Relaxed structures from a DFT study of a Si dangling bond (backed by three Si) near the interface of HfO2 on Si(001)

They can include metastable forms and reference structures, such as a clean host or a free molecule. Learned potentials proposed many of the starting structures, and made any amorphous part.

A reaction's end (FH4Hf39O90Si104, net moment 1 μB), relaxed in r2SCAN:
238
Lattice="10.8885 0 0 0 10.8885 0 -0.3885 -0.5417 31.6355" pbc="T T T"
O 1.402 9.389 0.146
O 1.224 4.209 0.244
Si 7.686 8.404 0.399
Si 0.199 10.485 0.394
Si 2.407 3.104 0.547
Si 5.467 10.763 0.519
Si 0.032 5.279 0.644
Si 7.492 3.213 0.738
Si 5.86 4.995 0.698
Si 2.454 8.252 0.688
Si 1.249 1.342 1.672
Si 9.386 9.481 1.708
Si 6.642 1.377 1.898
Si 4.011 4.125 1.912
Si 9.342 4.074 1.896
Si 6.723 6.815 1.889
Si 3.981 9.535 1.888
Si 1.21 6.787 1.992
Si 8.095 -0.003 3.14
Si 10.754 2.647 3.133
Si 2.587 0.05 3.167
Si 5.325 8.149 3.234
Si 10.687 8.176 3.221
Si 5.275 2.706 3.283
Si 2.646 5.466 3.279
Si 8.091 5.502 3.286
Si 1.233 4.042 4.524
Si 6.713 9.538 4.533
Si 1.205 9.559 4.529
Si 3.919 1.346 4.617
Si 9.413 1.34 4.556
Si 6.675 4.103 4.58
Si 3.962 6.83 4.635
Si 9.421 6.83 4.656
Si 5.329 -0.017 5.914
Si 10.75 -0.004 5.936
Si 2.567 2.722 5.949
Si 8.041 2.714 5.909
Si 10.795 5.421 5.926
Si 2.559 8.194 5.924
Si 5.315 5.444 5.965
Si 8.029 8.192 5.953
Si 1.209 1.36 7.298
Si 6.674 1.354 7.288
Si 3.938 4.08 7.314
Si 9.405 4.074 7.269
Si 1.236 6.798 7.305
Si 6.675 6.823 7.301
Si 3.949 9.527 7.275
Si 9.39 9.533 7.319
Si 2.588 -0.002 8.625
Si 8.049 5.447 8.618
Si 5.288 8.159 8.648
Si 8.02 -0.003 8.677
Si 5.306 2.707 8.66
Si 10.745 2.724 8.651
Si 2.587 5.442 8.686
Si 10.743 8.151 8.663
Si 3.917 1.343 10.013
Si 9.391 1.374 10.015
Si 1.208 4.068 10.038
Si 6.688 4.102 9.977
Si 3.963 6.799 10.039
Si 9.384 6.777 10.026
Si 1.242 9.523 9.989
Si 6.63 9.514 10.024
Si -0.107 0.011 11.337
Si 8.04 2.767 11.348
Si 5.25 -0.018 11.385
Si 2.566 2.695 11.397
Si 5.329 5.414 11.377
Si 10.745 5.428 11.409
Si 7.968 8.106 11.362
Si 2.586 8.169 11.368
Si 6.602 1.445 12.631
Si 9.375 9.514 12.585
Si 3.959 4.051 12.727
Si 1.263 6.788 12.729
Si 1.213 1.342 12.794
Si 9.384 4.076 12.796
Si 6.644 6.745 12.808
Si 3.902 9.502 12.792
Si 8.003 0.057 13.81
Si 10.704 8.165 13.957
Si 5.285 2.708 14.138
Si 2.665 5.427 14.098
Si 5.234 8.096 14.143
Si 2.557 -0.015 14.194
Si -0.112 2.739 14.171
Si 8.01 5.381 14.208
Si 6.693 9.607 15.153
Si 9.251 1.333 15.304
Si 9.48 6.78 15.408
Si 1.132 9.435 15.43
Si 1.326 4.104 15.518
Si 3.972 1.316 15.571
Si 6.607 4.033 15.613
Si 3.937 6.737 15.643
Si 8.117 8.348 16.432
Si 10.332 -0.28 16.555
Si 0.353 5.884 16.708
Si 1.997 7.636 16.657
Si 5.558 -0.009 16.752
Si 7.689 2.299 16.792
Si 2.916 2.971 16.899
Si 5.149 5.21 17.107
O 9.184 9.491 17.199
O 6.641 1.114 17.333
O 6.984 7.658 17.331
O 4.035 4.027 17.585
O 10.583 0.435 18.02
H 8.387 2.841 17.983
O 5.005 9.894 17.965
H 2.167 8.064 18.063
O -0.003 5.438 18.221
O 2.353 2.332 18.3
O 5.742 5.765 18.536
Hf 5.971 8.007 19.034
Hf 9.22 10.228 19.297
O 7.709 8.987 19.411
Hf 0.985 1.392 19.457
O 1.652 10.287 19.534
O 3.898 7.883 19.571
Hf 3.658 9.987 19.698
O 10.562 2.841 19.766
O 8.569 6.164 19.841
O 8.065 0.892 19.857
O 4.304 1.053 19.924
Hf 10.103 4.87 19.942
O 5.952 3.007 20.02
Hf 3.915 3.162 20.183
O 10.107 8.738 20.29
Hf 6.807 4.97 20.424
O 2.451 4.544 20.477
O 8.482 3.78 20.601
O 5.476 9.726 20.617
Hf 6.227 0.901 20.746
O 10.459 0.378 20.788
O 6.508 7.143 20.757
O 4.792 5.053 21.029
O 2.066 1.955 21.067
Hf 3.307 6.599 21.122
Hf 8.384 7.855 21.182
Hf 9.186 2.034 21.329
O 0.313 5.252 21.538
Hf 0.835 9.556 21.466
O 1.489 7.624 21.57
O 2.929 10.066 21.627
O 7.627 9.879 21.903
O 7.312 1.93 22.149
O 4.029 2.869 22.223
Hf 1.637 3.79 22.281
O 4.391 7.654 22.311
O 9.108 6.332 22.416
O 6.884 4.949 22.465
O 5.253 0.479 22.633
O -0.259 2.782 22.55
Hf 3.2 0.862 22.734
Hf 5.683 9.082 22.733
O 10.134 8.707 22.837
O 3.014 5.415 22.911
Hf 0.129 6.73 23.005
Hf 5.012 4.505 23.202
O 1.007 -0.297 23.26
O 7.388 7.945 23.271
O 9.102 0.794 23.584
O 2.017 2.225 23.669
Hf 8.595 9.721 23.751
O 0.838 5.003 24.045
Hf 7.807 5.991 24.016
Hf 0.183 1.443 24.082
Hf 6.776 1.46 24.056
O 6.056 3.241 24.338
O 1.602 7.686 24.327
O 3.273 -0.315 24.44
O 6.626 10.329 24.436
O 5.695 5.972 24.501
O 4.937 8.56 24.725
O 9.901 6.61 24.846
Hf 2.603 5.955 24.924
O 3.654 4.197 25.041
O 8.526 4.371 25.186
Hf 1.631 9.537 25.231
O 5.003 1.344 25.475
O 0.234 2.812 25.534
O 8.814 9.545 25.735
O 0.709 0.349 25.778
Hf 10.496 4.747 25.797
Hf 4.802 10.266 25.832
O 7.613 6.968 25.878
O 7.709 1.444 25.982
Hf 5.628 7.241 26.092
Hf 4.29 2.945 26.39
O 1.398 5.569 26.508
O 3.612 6.802 26.476
Hf 9.391 7.661 26.615
O 0.324 8.641 26.719
O 3.068 9.456 26.729
Hf 7.751 3.357 26.812
O 5.854 4.126 26.874
O 6.199 9.169 27.021
Hf 8.019 -0.213 27.317
O 2.486 2.626 27.323
O 9.727 3.309 27.336
Hf 0.45 1.779 27.359
O 9.895 5.902 27.518
O 9.824 0.413 27.848
O 4.524 0.33 27.919
Hf 2.223 6.556 28.099
O 5.992 6.755 28.122
O 8.875 8.832 28.238
O 7.382 1.878 28.445
O 1.425 0.158 28.542
O 7.76 4.505 28.589
O 3.633 5.237 28.632
Hf -0.076 9.656 28.696
Hf 3.104 9.876 28.687
O 4.724 2.903 28.77
Hf 5.779 4.89 28.853
O 0.567 2.887 29.05
O 1.657 8.396 28.953
O 6.901 -0.433 29.108
H 8.058 2.155 29.142
Hf 9.969 4.447 29.146
Hf 2.48 3.558 29.158
O 1.17 5.26 29.181
Hf 6.379 8.467 29.185
Hf 5.579 1.142 29.357
O 4.432 8.585 29.387
F 9.091 2.832 30.066
O 7.492 7.371 30.504
O 10.211 10.192 30.512
O 4.566 0.12 30.79
O 2.781 2.405 30.756
O 5.352 4.899 30.78
O 9.874 5.338 30.94
H 2.705 7.015 31.172
O 6.184 9.087 31.631

A reaction's end (FH4Hf39O90Si104, net moment 1 μB), relaxed in r2SCAN:
238
Lattice="10.8885 0 0 0 10.8885 0 -0.3885 -0.5417 31.6355" pbc="T T T"
O 1.295 9.343 0.186
O 1.138 4.166 0.276
Si 7.609 8.39 0.389
Si 0.136 10.487 0.391
Si 5.341 10.726 0.442
Si 2.37 3.112 0.522
Si 7.381 3.118 0.465
Si 10.816 5.216 0.649
Si 5.82 4.954 0.669
Si 2.359 8.207 0.692
Si 1.202 1.336 1.661
Si 9.294 9.497 1.695
Si 6.521 1.395 1.804
Si 9.172 3.999 1.815
Si 3.951 4.134 1.912
Si 6.657 6.786 1.879
Si 3.894 9.504 1.869
Si 1.105 6.748 1.988
Si 7.968 0.015 3.086
Si 10.653 2.639 3.079
Si 2.517 0.03 3.155
Si 5.253 8.129 3.209
Si 10.594 8.171 3.198
Si 5.186 2.678 3.257
Si 2.554 5.446 3.272
Si 8.022 5.468 3.254
Si 9.33 1.318 4.511
Si 1.14 4.014 4.497
Si 6.606 4.069 4.548
Si 1.134 9.533 4.505
Si 6.638 9.528 4.502
Si 3.849 1.328 4.602
Si 3.893 6.808 4.611
Si 9.346 6.801 4.628
Si 5.261 -0.03 5.898
Si 10.67 -0.021 5.903
Si 2.484 2.703 5.923
Si 7.979 2.698 5.886
Si 5.247 5.423 5.938
Si 10.726 5.407 5.907
Si 2.493 8.178 5.905
Si 7.957 8.178 5.919
Si 9.348 4.052 7.249
Si 1.144 1.331 7.269
Si 6.623 1.331 7.266
Si 3.877 4.05 7.283
Si 1.183 6.772 7.283
Si 6.618 6.798 7.271
Si 3.894 9.502 7.255
Si 9.331 9.505 7.289
Si 2.53 -0.02 8.605
Si 5.253 2.689 8.637
Si 10.692 2.706 8.632
Si 7.994 5.432 8.599
Si 5.236 8.139 8.629
Si 10.691 8.133 8.642
Si 7.97 -0.023 8.657
Si 2.537 5.422 8.668
Si 3.876 1.318 9.989
Si 9.351 1.347 9.995
Si 1.169 4.04 10.016
Si 6.642 4.08 9.955
Si 3.923 6.772 10.019
Si 9.344 6.753 10.004
Si 1.199 9.496 9.969
Si 6.59 9.487 10.003
Si 10.745 -0.009 11.326
Si 8.004 2.75 11.329
Si 7.934 8.089 11.35
Si 5.215 -0.037 11.369
Si 2.532 2.675 11.384
Si 5.293 5.396 11.367
Si 10.709 5.41 11.393
Si 2.549 8.149 11.352
Si 6.577 1.422 12.612
Si 9.35 9.487 12.576
Si 3.932 4.027 12.712
Si 1.236 6.763 12.712
Si 1.187 1.317 12.78
Si 9.356 4.054 12.778
Si 6.618 6.724 12.794
Si 3.874 9.479 12.774
Si 7.984 0.042 13.808
Si 10.684 8.143 13.956
Si 5.27 2.692 14.126
Si 2.641 5.41 14.089
Si 5.212 8.081 14.135
Si 2.536 -0.037 14.186
Si -0.135 2.722 14.158
Si 7.99 5.367 14.2
Si 6.674 9.591 15.142
Si 9.238 1.317 15.3
Si 9.463 6.762 15.406
Si 1.115 9.414 15.427
Si 3.96 1.3 15.547
Si 1.303 4.088 15.501
Si 6.591 4.021 15.601
Si 3.919 6.72 15.632
Si 8.103 8.341 16.439
Si 10.322 10.597 16.565
Si 5.549 -0.018 16.749
Si 0.334 5.859 16.721
Si 1.982 7.615 16.66
Si 7.681 2.293 16.788
Si 2.903 2.955 16.88
Si 5.138 5.202 17.108
O 9.171 9.482 17.189
O 6.633 1.108 17.313
O 6.963 7.644 17.316
O 4.02 4.015 17.541
O 4.999 9.888 17.949
O 10.586 0.414 18.023
H 8.379 2.837 17.979
H 2.176 8.042 18.063
O -0.013 5.4 18.225
O 2.329 2.299 18.253
O 5.725 5.75 18.532
Hf 5.983 7.989 19.053
Hf 9.232 10.224 19.323
O 7.733 8.961 19.393
Hf 1.005 1.391 19.473
O 1.683 10.288 19.537
O 3.919 7.888 19.577
Hf 3.688 10 19.711
O 10.577 2.828 19.78
O 8.584 6.132 19.844
O 8.088 0.895 19.881
O 4.345 1.062 19.919
O 5.992 3.01 20.038
Hf 10.122 4.847 19.982
Hf 3.959 3.167 20.242
O 10.128 8.733 20.303
O 2.497 4.554 20.487
Hf 6.849 4.945 20.47
O 5.513 9.722 20.61
O 8.521 3.765 20.681
O 10.494 0.368 20.785
Hf 6.255 0.895 20.782
O 6.533 7.116 20.754
O 2.104 1.97 21.066
O 4.832 5.055 21.067
Hf 3.353 6.619 21.151
Hf 8.4 7.849 21.186
Hf 9.222 1.994 21.4
O 0.36 5.275 21.546
Hf 0.873 9.57 21.483
O 1.539 7.638 21.578
O 2.968 10.061 21.632
O 7.668 9.874 21.87
O 7.322 1.927 22.198
O 4.068 2.871 22.254
Hf 1.674 3.813 22.298
O 4.44 7.675 22.336
O 9.155 6.346 22.42
O 6.92 4.929 22.512
O 5.253 0.45 22.643
O -0.207 2.821 22.559
Hf 3.206 0.848 22.767
Hf 5.728 9.117 22.766
O 3.047 5.441 22.933
O 10.215 8.733 22.851
Hf 0.177 6.761 23.013
O 1.106 -0.231 23.247
Hf 5.028 4.535 23.24
O 7.443 7.962 23.254
O 9.25 0.766 23.4
O 2.058 2.263 23.684
Hf 8.651 9.751 23.736
Hf 7.865 6.006 24.035
Hf 0.231 1.478 24.098
Hf 6.815 1.486 24.122
O 0.879 5.038 24.065
O 1.652 7.737 24.341
O 5.972 3.236 24.423
O 6.729 10.356 24.407
O 3.322 -0.249 24.513
O 5.755 6.002 24.515
O 5.004 8.616 24.763
O 9.956 6.651 24.853
Hf 2.632 6.003 24.959
O 3.689 4.261 25.079
O 8.57 4.412 25.219
Hf 1.687 9.569 25.295
O 0.288 2.86 25.548
O 5.178 1.315 25.612
O 8.904 9.602 25.718
O 0.747 0.386 25.789
O 8.023 1.518 25.777
Hf 10.54 4.795 25.797
O 7.677 7.042 25.853
Hf 4.792 10.278 25.945
Hf 5.697 7.264 26.1
Hf 4.438 3.006 26.379
O 3.672 6.873 26.473
O 1.432 5.669 26.55
Hf 9.435 7.745 26.608
O 0.388 8.679 26.757
O 3.071 9.514 26.816
Hf 7.832 3.304 26.879
O 5.969 4.206 26.898
O 6.265 9.21 27.052
Hf 8.052 -0.132 27.328
O 2.59 2.679 27.307
Hf 0.53 1.824 27.366
O 9.806 3.369 27.369
O 9.919 5.96 27.54
O 9.867 0.489 27.854
O 4.549 0.326 27.989
O 7.148 1.713 28.042
Hf 2.344 6.69 28.126
O 6.141 6.755 28.105
O 8.931 8.898 28.228
O 1.467 0.231 28.565
O 3.718 5.311 28.611
O 7.834 4.38 28.727
Hf -0.028 9.72 28.696
O 4.78 2.965 28.785
Hf 5.876 4.917 28.889
Hf 3.172 9.973 28.863
O 0.66 2.995 29.032
O 1.678 8.485 29.036
Hf 2.597 3.634 29.12
Hf 10.126 4.569 29.08
O 6.977 -0.439 29.207
O 1.253 5.374 29.195
O 4.402 8.447 29.249
Hf 6.377 8.493 29.176
Hf 5.72 1.204 29.339
F 9.326 2.61 30.111
H 8.418 2.575 30.489
O 7.472 7.366 30.504
O 10.207 10.243 30.51
O 4.409 -0.034 30.656
O 2.786 2.477 30.755
O 5.284 4.969 30.791
O 9.819 5.274 30.921
H 2.62 6.984 31.176
O 6.074 9.036 31.607

A reaction's end (FH4Hf39O90Si104, net moment 1 μB), relaxed in r2SCAN:
238
Lattice="10.8885 0 0 0 10.8885 0 -0.3885 -0.5417 31.6355" pbc="T T T"
O 1.326 9.331 0.199
O 1.172 4.122 0.299
Si 7.641 8.387 0.356
Si 0.169 10.477 0.401
Si 5.327 10.676 0.422
Si 2.415 3.072 0.511
Si 7.372 3.076 0.544
Si 5.873 4.998 0.698
Si 10.831 5.144 0.655
Si 2.379 8.182 0.692
Si 1.248 1.313 1.676
Si 9.327 9.475 1.689
Si 6.557 1.29 1.819
Si 9.242 3.972 1.91
Si 4.002 4.108 1.885
Si 6.723 6.804 1.892
Si 3.918 9.464 1.885
Si 1.127 6.708 1.975
Si 8.023 -0.031 3.113
Si 10.727 2.612 3.126
Si 2.554 -0.001 3.168
Si 5.245 2.651 3.234
Si 5.294 8.111 3.225
Si 10.624 8.135 3.188
Si 2.598 5.415 3.257
Si 8.063 5.455 3.28
Si 9.372 1.298 4.531
Si 1.204 4 4.528
Si 1.16 9.506 4.51
Si 6.677 9.502 4.528
Si 3.898 1.309 4.597
Si 6.634 4.05 4.557
Si 3.923 6.786 4.612
Si 9.389 6.788 4.647
Si 10.705 -0.051 5.915
Si 5.301 -0.048 5.906
Si 2.544 2.679 5.937
Si 8.015 2.679 5.892
Si 5.276 5.396 5.942
Si 10.769 5.387 5.92
Si 2.524 8.153 5.907
Si 7.995 8.151 5.941
Si 1.179 1.314 7.273
Si 6.652 1.321 7.276
Si 3.911 4.039 7.305
Si 9.376 4.041 7.256
Si 1.212 6.761 7.298
Si 6.639 6.779 7.28
Si 3.918 9.49 7.258
Si 9.36 9.491 7.307
Si 2.559 -0.036 8.61
Si 5.287 2.675 8.65
Si 10.723 2.689 8.632
Si 8.02 5.414 8.605
Si 5.262 8.124 8.63
Si 7.997 -0.036 8.666
Si 2.566 5.407 8.677
Si 10.72 8.118 8.654
Si 3.895 1.311 9.997
Si 9.373 1.341 10.001
Si 1.187 4.033 10.024
Si 6.667 4.072 9.968
Si 9.36 6.746 10.012
Si 3.943 6.767 10.027
Si 1.221 9.491 9.98
Si 6.607 9.481 10.01
Si -0.123 -0.017 11.331
Si 8.027 2.742 11.337
Si 5.233 -0.045 11.372
Si 2.551 2.667 11.386
Si 5.313 5.389 11.37
Si 10.727 5.401 11.396
Si 2.57 8.142 11.358
Si 7.952 8.081 11.352
Si 6.59 1.42 12.617
Si 9.36 9.487 12.579
Si 3.943 4.025 12.717
Si 1.247 6.763 12.716
Si 1.201 1.315 12.786
Si 9.371 4.052 12.787
Si 6.631 6.721 12.799
Si 3.889 9.477 12.782
Si 7.994 0.038 13.806
Si 10.696 8.143 13.955
Si 5.281 2.691 14.127
Si 2.651 5.408 14.088
Si 5.227 8.078 14.137
Si 2.55 -0.038 14.189
Si -0.12 2.72 14.162
Si 8.003 5.365 14.202
Si 6.686 9.59 15.149
Si 9.247 1.315 15.298
Si 9.473 6.764 15.409
Si 1.124 9.415 15.43
Si 1.314 4.089 15.507
Si 3.97 1.301 15.555
Si 6.6 4.022 15.604
Si 3.926 6.72 15.631
Si 8.116 8.341 16.439
Si 10.33 10.599 16.563
Si 5.558 -0.016 16.749
Si 0.342 5.862 16.719
Si 1.99 7.615 16.659
Si 7.691 2.293 16.785
Si 2.913 2.959 16.882
Si 5.144 5.204 17.105
O 9.182 9.483 17.195
O 6.644 1.107 17.317
O 6.976 7.645 17.322
O 4.03 4.017 17.551
O 10.586 0.428 18.021
H 8.392 2.836 17.974
O 5.005 9.893 17.956
H 2.182 8.043 18.062
O -0.014 5.414 18.226
O 2.335 2.314 18.262
O 5.725 5.76 18.53
Hf 5.974 8.005 19.037
Hf 9.224 10.243 19.316
O 7.717 8.988 19.392
Hf 0.997 1.41 19.468
O 1.677 10.306 19.539
O 3.912 7.904 19.578
Hf 3.682 10.017 19.712
O 10.572 2.85 19.779
O 8.578 6.155 19.841
O 8.083 0.916 19.879
O 4.339 1.078 19.918
O 5.982 3.029 20.035
Hf 10.115 4.869 19.98
Hf 3.949 3.183 20.229
O 10.115 8.756 20.305
O 2.488 4.572 20.484
Hf 6.836 4.964 20.459
O 5.498 9.741 20.62
O 8.511 3.788 20.674
O 6.52 7.133 20.742
O 10.487 0.389 20.78
Hf 6.25 0.909 20.778
O 2.093 1.986 21.067
O 4.821 5.073 21.064
Hf 3.347 6.638 21.149
Hf 8.383 7.867 21.173
Hf 9.213 2.017 21.392
O 0.355 5.302 21.544
Hf 0.865 9.598 21.482
O 1.532 7.665 21.579
O 2.959 10.086 21.636
O 7.648 9.911 21.868
O 7.31 1.95 22.193
O 4.054 2.893 22.25
Hf 1.666 3.835 22.29
O 4.43 7.694 22.337
O 9.148 6.373 22.413
O 6.908 4.953 22.505
O 5.239 0.479 22.646
O -0.218 2.85 22.554
Hf 3.192 0.879 22.763
Hf 5.71 9.144 22.765
O 3.039 5.458 22.937
O 10.208 8.763 22.855
Hf 0.172 6.793 23.005
Hf 5.019 4.552 23.237
O 7.427 7.987 23.237
O 1.093 -0.204 23.25
O 9.244 0.79 23.381
O 2.044 2.291 23.686
Hf 8.637 9.782 23.717
Hf 7.85 6.035 24.018
Hf 0.214 1.51 24.094
Hf 6.79 1.504 24.11
O 0.871 5.069 24.064
O 1.648 7.762 24.348
O 5.969 3.259 24.418
O 6.711 10.374 24.407
O 3.301 -0.215 24.517
O 5.738 6.027 24.507
O 9.945 6.689 24.84
O 4.978 8.641 24.766
Hf 2.626 6.023 24.963
O 3.677 4.278 25.1
O 8.561 4.451 25.211
Hf 1.661 9.602 25.287
O 0.254 2.893 25.542
O 5.156 1.341 25.619
O 8.882 9.65 25.707
O 0.719 0.426 25.796
O 8.024 1.547 25.751
Hf 10.532 4.84 25.776
O 7.663 7.081 25.832
Hf 4.756 10.301 25.95
Hf 5.686 7.289 26.089
Hf 4.412 3.019 26.409
O 3.677 6.87 26.489
O 1.424 5.706 26.558
Hf 9.413 7.802 26.579
O 0.358 8.73 26.747
Hf 7.816 3.32 26.847
O 3.038 9.519 26.81
O 5.966 4.235 26.873
O 6.24 9.234 27.055
Hf 8.017 -0.104 27.315
O 2.511 2.731 27.32
Hf 0.488 1.858 27.365
O 9.791 3.419 27.362
O 9.899 6.024 27.515
O 9.822 0.535 27.871
O 4.481 0.351 27.99
O 7.085 1.725 27.985
Hf 2.367 6.736 28.137
O 6.147 6.766 28.097
O 8.902 8.937 28.215
O 1.438 0.258 28.554
O 4.734 2.998 28.701
O 7.837 4.364 28.728
O 3.695 5.342 28.693
Hf -0.057 9.752 28.684
Hf 5.873 4.924 28.859
Hf 3.137 9.988 28.875
Hf 10.107 4.657 29.023
O 1.637 8.506 29.036
O 0.55 3.018 29.09
Hf 2.528 3.662 29.125
O 6.93 -0.416 29.206
O 1.217 5.414 29.179
O 4.354 8.418 29.185
Hf 6.344 8.51 29.167
Hf 5.686 1.231 29.322
O 7.505 7.383 30.466
O 10.228 10.24 30.525
O 4.354 -0.109 30.647
O 2.774 2.457 30.711
F 7.889 2.19 30.84
O 5.406 4.916 30.789
O 9.774 5.129 30.928
H 5.688 2.17 31.159
H 2.645 6.978 31.166
O 6.059 8.989 31.568

A reaction's end (FH4Hf39O90Si104, net moment 1 μB), relaxed in r2SCAN:
238
Lattice="10.8885 0 0 0 10.8885 0 -0.3885 -0.5417 31.6355" pbc="T T T"
O 1.267 9.366 0.078
O 1.176 4.157 0.267
Si 7.627 8.385 0.38
Si 0.142 10.526 0.395
Si 5.336 10.699 0.412
Si 2.393 3.089 0.532
Si 10.845 5.191 0.64
Si 2.336 8.245 0.643
Si 7.407 3.204 0.705
Si 5.804 5.009 0.694
Si 1.227 1.336 1.681
Si 9.312 9.499 1.677
Si 6.53 1.34 1.797
Si 9.259 4.027 1.897
Si 3.96 4.136 1.906
Si 1.113 6.764 1.946
Si 6.68 6.808 1.891
Si 3.885 9.507 1.851
Si 8 0.001 3.091
Si 10.701 2.626 3.127
Si 2.539 0.031 3.167
Si 5.222 2.688 3.241
Si 5.254 8.14 3.205
Si 10.617 8.175 3.185
Si 2.571 5.47 3.252
Si 8.04 5.486 3.281
Si 9.341 1.32 4.527
Si 1.175 4.038 4.508
Si 1.145 9.539 4.51
Si 6.645 9.534 4.503
Si 3.876 1.339 4.599
Si 6.621 4.079 4.557
Si 3.898 6.821 4.612
Si 9.37 6.826 4.638
Si 5.282 -0.02 5.901
Si 10.686 -0.02 5.911
Si 2.517 2.715 5.926
Si 7.994 2.704 5.894
Si 5.258 5.428 5.936
Si 10.747 5.42 5.912
Si 2.508 8.185 5.91
Si 7.971 8.188 5.925
Si 1.157 1.348 7.269
Si 6.632 1.346 7.277
Si 3.89 4.069 7.298
Si 9.36 4.068 7.253
Si 1.193 6.789 7.295
Si 6.623 6.81 7.273
Si 3.902 9.52 7.259
Si 9.338 9.519 7.301
Si 2.542 -0.005 8.606
Si 5.266 2.702 8.645
Si 10.706 2.718 8.632
Si 8.005 5.444 8.6
Si 10.7 8.145 8.649
Si 5.247 8.152 8.629
Si 7.981 -0.01 8.665
Si 2.549 5.434 8.675
Si 3.879 1.336 9.998
Si 9.358 1.366 10.002
Si 1.173 4.058 10.024
Si 6.652 4.097 9.964
Si 3.928 6.792 10.026
Si 9.346 6.769 10.013
Si 1.205 9.517 9.975
Si 6.593 9.504 10.01
Si -0.136 0.007 11.328
Si 8.012 2.764 11.334
Si 5.22 -0.023 11.371
Si 2.537 2.691 11.386
Si 5.3 5.412 11.368
Si 10.714 5.423 11.396
Si 7.938 8.102 11.352
Si 2.556 8.165 11.355
Si 6.578 1.439 12.618
Si 9.35 9.507 12.578
Si 3.933 4.045 12.718
Si 1.237 6.782 12.717
Si 1.189 1.336 12.787
Si 9.36 4.071 12.787
Si 6.619 6.74 12.8
Si 3.877 9.497 12.781
Si 7.985 0.057 13.803
Si 10.685 8.159 13.951
Si 5.268 2.706 14.127
Si 2.644 5.426 14.09
Si 5.215 8.095 14.137
Si 2.539 -0.019 14.187
Si -0.13 2.738 14.164
Si 7.993 5.381 14.2
Si 6.682 9.603 15.146
Si 9.239 1.329 15.3
Si 9.469 6.774 15.408
Si 1.118 9.427 15.424
Si 1.312 4.101 15.513
Si 3.963 1.311 15.56
Si 6.594 4.031 15.603
Si 3.922 6.734 15.638
Si 8.112 8.35 16.428
Si 10.326 -0.28 16.555
Si 5.554 -0.009 16.747
Si 0.339 5.873 16.717
Si 1.983 7.629 16.658
Si 7.681 2.3 16.786
Si 2.914 2.97 16.889
Si 5.147 5.211 17.105
O 9.178 9.492 17.195
O 6.635 1.115 17.327
O 6.977 7.656 17.323
O 4.033 4.025 17.57
O 10.592 0.428 18.019
H 8.38 2.845 17.976
O 5.007 9.894 17.958
H 2.165 8.063 18.062
O -0.013 5.419 18.227
O 2.355 2.326 18.285
O 5.741 5.759 18.533
Hf 5.984 7.999 19.037
Hf 9.236 10.226 19.308
O 7.729 8.973 19.404
Hf 1.002 1.395 19.459
O 1.68 10.292 19.536
O 3.917 7.888 19.576
Hf 3.685 9.998 19.699
O 10.581 2.836 19.783
O 8.583 6.145 19.848
O 8.089 0.892 19.881
O 4.333 1.062 19.927
O 5.981 3.011 20.028
Hf 10.121 4.856 19.97
Hf 3.945 3.169 20.2
O 10.125 8.739 20.304
Hf 6.838 4.954 20.444
O 2.488 4.559 20.482
O 5.502 9.728 20.615
O 8.511 3.771 20.656
O 10.494 0.374 20.781
Hf 6.25 0.903 20.768
O 6.526 7.128 20.751
O 2.094 1.97 21.065
O 4.824 5.059 21.051
Hf 3.347 6.617 21.137
Hf 8.394 7.848 21.176
Hf 9.218 2.005 21.38
O 0.355 5.276 21.544
Hf 0.869 9.576 21.475
O 1.532 7.643 21.579
O 2.961 10.067 21.629
O 7.646 9.88 21.885
O 7.32 1.937 22.183
O 4.059 2.877 22.233
Hf 1.672 3.81 22.283
O 4.43 7.67 22.33
O 9.152 6.347 22.422
O 6.912 4.938 22.494
O 5.257 0.466 22.64
O -0.215 2.824 22.558
Hf 3.211 0.864 22.739
Hf 5.717 9.111 22.75
O 3.046 5.435 22.931
O 10.202 8.735 22.854
Hf 0.174 6.764 23.003
Hf 5.027 4.526 23.22
O 1.092 -0.244 23.256
O 7.431 7.957 23.255
O 9.237 0.764 23.398
O 2.054 2.258 23.677
Hf 8.638 9.75 23.725
Hf 7.853 6.001 24.021
Hf 0.224 1.478 24.085
Hf 6.804 1.484 24.097
O 0.878 5.04 24.061
O 1.651 7.732 24.348
O 5.991 3.241 24.404
O 6.695 10.353 24.425
O 3.324 -0.255 24.489
O 5.745 5.989 24.514
O 9.955 6.653 24.85
O 4.992 8.59 24.756
Hf 2.632 5.994 24.95
O 3.681 4.243 25.083
O 8.566 4.41 25.216
Hf 1.686 9.58 25.264
O 0.28 2.858 25.541
O 5.153 1.327 25.594
O 8.875 9.594 25.716
O 0.745 0.394 25.787
O 8.02 1.503 25.763
Hf 10.536 4.795 25.776
O 7.672 7.03 25.851
Hf 4.806 10.271 25.901
Hf 5.693 7.25 26.096
Hf 4.413 2.996 26.392
O 1.43 5.663 26.548
O 3.678 6.84 26.482
Hf 9.426 7.749 26.587
O 0.363 8.717 26.748
O 3.075 9.498 26.787
Hf 7.822 3.274 26.856
O 5.965 4.181 26.898
O 6.257 9.194 27.054
Hf 8.037 -0.149 27.318
O 2.553 2.672 27.332
Hf 0.51 1.817 27.355
O 9.796 3.356 27.359
O 9.913 5.965 27.525
O 9.857 0.47 27.858
O 4.534 0.316 27.955
O 7.113 1.68 28.009
Hf 2.363 6.66 28.124
O 6.146 6.724 28.11
O 8.941 8.883 28.238
O 1.459 0.206 28.55
O 3.708 5.271 28.637
O 7.845 4.31 28.748
Hf -0.025 9.694 28.676
O 4.77 2.944 28.792
Hf 3.16 9.937 28.821
Hf 5.885 4.884 28.887
Hf 10.112 4.583 29.037
O 1.665 8.459 29.005
O 0.587 2.965 29.069
Hf 2.549 3.61 29.144
O 6.97 -0.46 29.205
O 1.235 5.354 29.185
O 4.383 8.411 29.224
Hf 6.367 8.469 29.178
Hf 5.68 1.165 29.298
H 9.554 0.93 30.435
O 10.199 -0.49 30.517
F 9.156 1.817 30.481
O 7.496 7.36 30.493
O 4.406 -0.062 30.623
O 2.782 2.43 30.746
O 5.322 4.949 30.789
O 9.779 5.153 30.904
H 2.614 7.023 31.135
O 6.065 9.007 31.571
